DFT results

r2SCAN on r2SCAN+rVV10 geometries gives a C atom (in C6H10; bonded to 3 H and C; one of 2 alike) of reacted 3-hexyne (turned into C7H13 (with CH3 from the slab, on Si)) on amorphous SiO2 with 4.1 Si-CH3 per nm² (coverage 0.69 per nm²) (remark: one small patch, and a learned potential made the glass; other products may be lower) an initial-state Bader charge of C (no core hole) of 0.00 e, a Bader charge on C in the core-hole state, including the charge of the hole of -1.09 e, an extra electrons in the adsorbate's Bader volumes with the core hole relative to the ground state (overestimate of charge transfer) of 0.12 and a spread of the C 1s initial-state shifts across like atoms (highest minus lowest) of 0.24 eV.